Computed values

HSE06 gives O_i–Zr_Si in alpha-quartz silica (charge +2, spin 1, about C1 symmetry, nucleus: O with 1 O at 1.22 Å, part of the defect and with the most spin) a ¹⁷O principal hyperfine coupling constant (smallest in magnitude) of 72.7 MHz, a ¹⁷O HFC principal value Aii (second largest in magnitude) of -87.4 MHz, a largest-magnitude principal value of the ¹⁷O hyperfine tensor of -103 MHz and a core contribution to the ¹⁷O Fermi contact term of 91.1 MHz.